Task: estimate the r2SCAN meta-GGA result for V_O with added N near the a-SiO2/a-InGaZnO4 interface (3.3 Å into the a-InGaZnO4 from interface 1) (remark: one site in one model; includes a wider rearrangement of the stack; a lower structure may be missing; the passivant doesn't stay bonded at the defect; an unsure charge correction; its depth differs with its charge; not checked against measurements).
Answer: passivation reaction energy referenced to N2 molecules, with the Fermi level at mid-gap of amorphous InGaZnO4 (negative = exothermic) 1.68 eV and passivation energy relative to NH3 less 3/2 H2, EF at midgap of amorphous InGaZnO4 (negative if exothermic) 2.67 eV